| Formula | Symmetry | Method | Result |
|---|---|---|---|
| KPbIrH6 (potassium lead iridium hydride) | #156 | r2SCAN | CBM effective mass 0.72 mₑ |
| Mg-Zr-Ni compound MgZrNi2 | #225 | EAM (force field) | volume 16 Å3/atom |
| Zr-Zn-Ga compound ZrZn2Ga | #123 | r2SCAN | volume 16 Å3/atom |
| Mg3CuAl3Ge2 (magnesium copper aluminum germanide) | #189 | revTPSS | volume 17 Å3/atom |